Computed values

[TPSSh] ZnIn2GeN4 [Fmm2]: photon energy at which the absorption coefficient reaches 10 μm⁻¹ = 2.813 eV, reflectance at 589 nm = 18.66 %, n(589 nm) = 2.452, imaginary part of the refractive index at 589 nm = 0.378, n(193 nm) = 2.417, imaginary part of the refractive index at 193 nm = 1.240
[SCAN+rVV10] CoAl3 [P-1, triclinic], neutral missing Al atom (site 5 of 7), 32-atom cell: electronic DOS in a window of about ±0.4 eV centered on the Fermi energy = 0.361 states/eV per atom